DFT results

| formula | symmetry | system | functional | result |
|---|---|---|---|---|
| monoclinic In₂Ga₂ZnCuO₈ | Pm, #6 | - | DFT (LDA) | mean density of states in a window of roughly ±0.4 eV centred on E_F 0.174 states/eV per atom; spin polarisation near the Fermi level -72.41 %; highest spin moment of any atom 0.602 Bohr magnetons |
| Ta2Si | I4/mcm | - | SOGGA11 | mean density of states in a window of roughly ±0.4 eV centred on E_F 0.601 states/eV per atom |
| Sc4RuAg3 | P4/mmm | neutral Ag vacancy (next to 5 Ag, 1 Ru and 8 Sc), 32-atom cell | DFT (r2SCAN) | mean density of states in a window of roughly ±0.4 eV centred on E_F 0.752 states/eV per atom |
| Ti2VAu | P42/mmc | Zr substituting for Ti, 1 in 16 | HSEsol | mean density of states in a window of roughly ±0.4 eV centred on E_F 0.682 states/eV per atom |